Ti (P63/mmc, #194), freestanding 0.79-nm-diameter nanowire oriented along the [0001] direction, 13 atoms/cell, 300 K, I ∥ wire axis; PBEsol on rescaled r2SCAN geometries (remark: not checked against measurements; partly reconstructed from the ideal cut; a lower magnetic state may have been missed); ballistic conductance at E − E_F = -0.2 eV 4.89 G₀; ballistic conductance at E − E_F = -0.1 eV 4.13 G₀; ballistic conductance at E − E_F = +0.1 eV 3.33 G₀; ballistic conductance at E − E_F = +0.2 eV 3.56 G₀
Ta2Si (tantalum silicide) (I4/mcm, #140), freestanding 0.85-nm-diameter nanowire oriented along the [001] direction, 18 atoms per unit cell, composition Ta12Si6, T = 300 K, transport along the wire axis; r²SCAN (remark: not checked against measurements; magnetic here, unlike the bulk, perhaps spuriously; functionals differ widely on its moments); ballistic Landauer conductance 2.63 G₀; conductance per unit cross-section in the ballistic limit 0.356 ×10¹⁵ S/m²; (G_bal/A)/(G_bal/A)_bulk 0.687; σ/σ_bulk in the constant relaxation time approximation with τ = τ_bulk 0.390; G↑/(G↑ + G↓) in the ballistic limit (↑ = majority spin) 22 %
TiSi2 (titanium silicide) (Cmcm, #63), freestanding 0.45-nm-diameter nanowire oriented along the [001] direction, 4 atoms per unit cell, composition TiSi3, T = 300 K, transport along the wire axis; PBEsol on rescaled r2SCAN geometries (remark: not checked against measurements; partly reconstructed from the ideal cut); ballistic conductance at E − E_F = -0.2 eV 2.17 G₀; ballistic conductance at E − E_F = -0.1 eV 2.44 G₀; ballistic conductance at E − E_F = +0.1 eV 1.94 G₀; ballistic conductance at E − E_F = +0.2 eV 2.53 G₀
Al-Ti compound Al3Ti (I4/mmm, #139), freestanding 1.33-nm-diameter nanowire oriented along the [110] direction, D0₂₂ structure, 48 atoms per repeat, Al36Ti12, 300 K, current along the wire axis; RPBE on rescaled r2SCAN geometries (remark: not checked against measurements); ballistic Landauer conductance 5.36 G₀; conductance per unit cross-section in the ballistic limit 0.291 ×10¹⁵ S/m²; (G_bal/A)/(G_bal/A)_bulk 0.609; σ/σ_bulk in the constant relaxation time approximation with τ = τ_bulk 0.185; G↑/(G↑ + G↓) in the ballistic limit (↑ = majority spin) 63 %